1. Ba2NH in P6_3/mmc, hexagonal: G0W0 with spin-orbit coupling calculated VBM–CBM gap 2.62 eV